α-cristobalite SiO2(101) slab bearing 4.9 single silanols (≡Si-OH) per square nanometer of surface, band of the O-H stretch of weakly hydrogen-bonded OH bonded to Si (one mode per cell) at the reacting site before the step Y-O-H* + HfCl4 → Y-O-HfCl3* + HCl (earlier: YCp3 binds at O-H and loses Cp as CpH, then H2O replaces the grafted group's Cp with OH, releasing CpH (twice)), 1.6 nm² cell
functional: r²SCAN+rVV10
remark: such values missed their lab check in r2SCAN+rVV10; one OH had gained or lost an atom beforehand, which the equation doesn't show; noisy force constants
band position (harmonic approximation): 3684 1/cm
harmonic wavenumber ν̃ of the deuterated analogue (D instead of H): 2683 1/cm